an extra Ru atom in amorphous HfAl2O5, charge +3, Fermi level at mid-gap, mean over cells' lowest sites / r2SCAN+rVV10 on r2SCAN geometries (remark: not checked against measurements; a learned potential made the glass; the glass settled further in some cells) / E_sol vs. bulk Ru 3.38 eV / solution energy relative to a free Ru atom -3.29 eV